LAK with a full core hole on r²SCAN geometries gives an O atom (of a hydroxyl; neighbours Ga at 1.89 Å (which has 4 O), Zn at 2.02 Å (4 O); H at 0.973 Å; 0.97 Å from the defect) at interstitial H (charge +1; as a hydroxyl; nearest metals Ga at 2.4 Å, Zn at 2.5 Å, Ga at 2.7 Å, Ga at 3.4 Å and Zn at 3.5 Å) in amorphous InGaZnO4 of low density (5.24 g/cm³) (remark: such values missed their lab check; a learned potential made the glass) a shift of the onset of the O K-edge absorption (relative to the same atom without the defect) of 1.26 eV and a shift of the centroid of the O K-edge absorption (relative to the same atom without the defect) of 0.48 eV. r²SCAN with half a core hole gives an O atom (of a hydroxyl; neighbours Ga at 2.04 Å (which has 5 O), In at 2.28 Å (5 O), In at 2.34 Å (6 O); H at 0.979 Å; 0.98 Å from the defect) at interstitial H (charge +1; as a hydroxyl; nearest metals Ga at 2.5 Å, Zn at 2.6 Å, In at 2.7 Å, In at 2.9 Å and In at 3.1 Å) in amorphous In-Ga-Zn-O (In:Ga:Zn = 3:1:1) (remark: such values missed their lab check; a learned potential made the glass) a shift of the onset of the O K-edge absorption (relative to the same atom without the defect) of 1.99 eV and a shift of the centroid of the O K-edge absorption (relative to the same atom without the defect) of 1.23 eV. LAK with a full core hole on r²SCAN geometries gives an O atom (neighbours In at 2.06 Å (which has 5 O), In at 2.12 Å (5 O), In at 2.14 Å (5 O); 2.24 Å from the defect) at an O vacancy (charge +2; the missing O was bonded to 4 In; nearest metals In at 2.3 Å, In at 2.3 Å, In at 2.5 Å, In at 2.6 Å and Ga at 3.7 Å) in amorphous In-Ga-Zn-O (In:Ga:Zn = 4:1:1) (remark: such values missed their lab check; a learned potential made the glass) a shift of the onset of the O K-edge absorption (relative to the same atom without the defect) of -0.02 eV and a shift of the centroid of the O K-edge absorption (relative to the same atom without the defect) of -0.15 eV. r²SCAN with a full core hole predicts that an O atom (neighbours Ga at 1.83 Å (which has 4 O), Zn at 2.05 Å (4 O), Zn at 2.20 Å (4 O), In at 2.24 Å (5 O); 3.28 Å from the defect) at an O vacancy (charge +2; the missing O was bonded to 1 Ga and 3 Zn; nearest metals Zn at 2.1 Å, Zn at 2.4 Å, Ga at 2.5 Å, Ga at 2.9 Å and Zn at 3.2 Å) in amorphous In-Ga-Zn-O (In:Ga:Zn = 1:3:6) (remark: such values missed their lab check; a learned potential made the glass; the structure isn't a minimum in HSE06; includes a lasting rearrangement of the glass) has a shift of the onset of the O K-edge absorption (relative to the same atom without the defect) of 0.15 eV and a shift of the centroid of the O K-edge absorption (relative to the same atom without the defect) of -0.04 eV. r²SCAN with a full core hole gives an O atom (of a hydroxyl; neighbours In at 2.24 Å (which has 6 O), In at 2.28 Å (6 O), In at 2.36 Å (6 O); H at 0.974 Å; 0.97 Å from the defect) at interstitial H (charge +1; as a hydroxyl; nearest metals In at 2.5 Å, In at 2.6 Å, In at 2.7 Å, In at 2.9 Å and In at 3.1 Å) in amorphous In-Ga-Zn oxide (In:Ga:Zn = 10:1:1) (remark: such values missed their lab check; a learned potential made the glass; includes a lasting rearrangement of the glass) a shift of the onset of the O K-edge absorption (relative to the same atom without the defect) of 2.14 eV and a shift of the centroid of the O K-edge absorption (relative to the same atom without the defect) of 1.04 eV.